Calculated properties

Sr₂HfPbO₆ in Fm3̄m, No. 225 was studied in DFT (PBEsol), where its Hill-averaged Poisson ratio equals 0.287, its polycrystalline P-wave velocity equals 5.737 km s⁻¹, its shear sound speed (polycrystalline) equals 3.137 km s⁻¹ and its Debye temperature Θ_D from the average sound velocity equals 428.4 K.